Crystal & System & Theory & Remark & Result \\
\hline
otherwise H-covered Si(110) & reaction Si3H8(g) → Si2H5* + SiH3* (dissociative adsorption) at two top atoms that surface each other across a trough (bare Si and bare Si), 1.25 nm² cell & transition-state theory on r²SCAN+rVV10 & this method missed its lab check on barriers & log10 of the rate constant of crossing the barrier in s⁻¹ (from the adsorbed state, 400 °C) 9.8; log10 of the rate constant of crossing the barrier in s⁻¹ (from the adsorbed state, 600 °C) 10.5; log10 of the rate constant of crossing the barrier in s⁻¹ (from the adsorbed state, 800 °C) 11.0; log10 of the rate constant of crossing the barrier in s⁻¹ (from the adsorbed state, 1000 °C) 11.3 \\
non-crystalline SiO2 with 4.1 surface OH per nm² & reaction O-H* + (O)2Zr(C5H5)(NMe2)* → (O)3Zr(C5H5)* + HNMe2 (later ligand exchange; following O-H* + ZrCp(NMe2)3 → O-Zr(C5H5)(NMe2)2* + HNMe2 and then O-H* + O-Zr(C5H5)(NMe2)2* → (O)2Zr(C5H5)(NMe2)* + HNMe2; the grafted Zr is bonded to two O of the surface), in-plane supercell area 1.45 nm² & transition-state theory on HSE06-D3(BJ)//r²SCAN+rVV10 & r2SCAN+rVV10 missed its lab check on barriers; may be largely strain; one patch of a glass that a learned potential made & log10 of the rate constant of crossing the barrier in s⁻¹ (100 °C) 10.6; log10 of the rate constant of crossing the barrier in s⁻¹ (200 °C) 11.0; log10 of the rate constant of crossing the barrier in s⁻¹ (300 °C) 11.3; log10 of the rate constant of crossing the barrier in s⁻¹ (400 °C) 11.5 \\